Calculated properties

α-cristobalite SiO2(101) with 4.9 single silanols per nm², band of the rock of CH3 bonded to C (mixed with the C-O stretch of O bonded to C and Hf; the 2nd highest in wavenumber of 5 such; 2 modes per cell) at the reacting site after the step O-H* + Hf(OiPr)4 → O-Hf(OiPr)3* + iPrOH, 1.6 nm² cell / DFT-PBEsol (remark: not checked against measurements; another conformer than in r2SCAN+rVV10; the product may have lower forms; rough, from few k-points) / total in-plane IR intensity per cell (both components added): 240 km/mol
bare Ru(0001), band of the symmetric Mo-Cl stretch of Cl bonded to Mo and Ru (one mode per cell) at the reacting site after the step MoCl3* → MoCl2* + Cl* (earlier: MoCl5 dissociates at its bond to Cl, then the fragment gives Cl to the face), 1.0 nm² cell / rev-vdW-DF2 (remark: not checked against measurements; other bonds also changed, which the equation doesn't show; the product may have lower forms) / out-of-plane IR intensity per cell: 2.0 km/mol